Calculated properties

Calculations on the reaction [C4H11O2Si]* + Mo(CO)6 → [C4H11O2Si]Mo(CO)5* + CO at a full inhibitor layer of butyltrihydroxysilane (bound by Si(nBu)(OH)3 + H* → SiC4H11O2* + H2O; 2.8 per nm²) on amorphous SiO2 film surface with an areal OH density of 4.1/nm² (1.45 nm² supercell) with optB88-vdW//r2SCAN+rVV10 (remark: not checked against measurements; an unconfirmed saddle; one patch of a glass that a learned potential made; the slab has a lower form) yield a transition-state energy (relative to the separated reactants) of 0.44 eV and an activation barrier (from the adsorbed state) of 1.36 eV.